We ran PBEsol on r2SCAN geometries on interstitial Co in amorphous TiO<sub>2</sub> (E<sub>F</sub> at midgap) (remark: not checked against measurements; a learned potential made the glass) and found that its q of the most stable charge state is 2 e.